Simulation summary

Formula  System  Method  Remark  ΔEFS vs. DB⁰ + NH3(g) [eV]
silicon dangling bond with three silicon back bonds near the interface of HfO2 on SiO2/Si(001)  0.6 Å into the Si from interface 4, the lower (001) face of Si against SiO2, total charge 0, reaction: Si• + NH3 → Si-NH2 + H  r²SCAN+rVV10  one path at one site in one model; the released atom ends up bonded, not free; the bonds that change differ from those named; the products have a lower arrangement; not checked against measurements  0.58
Si dangling bond (two O neighbors and one Si neighbor) near the interface between SiO2 and Si0.75Ge0.25(110) pseudomorphically strained to Si  1.4 Å into the amorphous SiO2 from interface 1, total charge 0, reaction: Si• + NH3 → Si-NH2 + H  RPBE  one path at one site in one model; the released atom ends up bonded, not free; an end point may not be fully relaxed; the path dips below its end; not checked against measurements  0.61